Computed values

HfZrPdS6 (P1) was studied in MS1 (remark: doubtful: it includes the strain energy of another functional's geometry), where its energy relative to the composition-weighted average of Zr2PdS6 and Hf2PdS6 in their P-1 forms equals -1.514 meV/atom.